First-principles data

At the PBE0-D3(BJ)//ωB97X-D3(BJ) level, the gas-phase dissociative ionization e⁻ + BCl2(SMe) → BCl2 + SMe⁺ + 2 e⁻ (remark: not checked against measurements) shows a thermochemical onset at 0 K of 13.46 eV.